DFT results

compound; case; functional; remark; Mo 3d5/2 XPS peak position on a Fermi-referenced binding-energy scale calibrated with one measured line [eV]; Mo 3d5/2 CLS relative to the substrate component [eV]; initial-state component of the Mo 3d5/2 binding energy shift with respect to the substrate line [eV]; core-hole screening contribution to the Mo 3d5/2 BE shift relative to the substrate signal [eV]
Mo(110), with half a layer of O in threefold hollows (2×1); "surface Mo atom (bonded to O and 10 Mo, and to In of the adsorbate; 1.1 Å below the adsorbate-free surface's top heavy atom) beside reacted InMe3 (split into CH3In (on Mo) and 2 × CH3 (on Mo)), coverage 0.89 per nm²"; r²SCAN ΔSCF on r²SCAN+rVV10 geometries; "its lab check passed, but had no case like this; other products may be lower"; 228.04; 0.14; 0.27; -0.13